Computed values

When TaPd2 in Immm (r2SCAN structure, axes a < b < c) is calculated with r2SCAN, the product ρλ of resistivity and mean free path (constant mean free path, along a) is 7.19 ×10⁻¹⁶ Ω m², the product ρλ of resistivity and mean free path (constant mean free path, along b) is 8.13 ×10⁻¹⁶ Ω m², the product ρλ of resistivity and mean free path (constant mean free path, along c) is 19.1 ×10⁻¹⁶ Ω m² and the product ρλ of resistivity and mean free path (constant mean free path, from the conductivity's mean over directions) is 9.53 ×10⁻¹⁶ Ω m².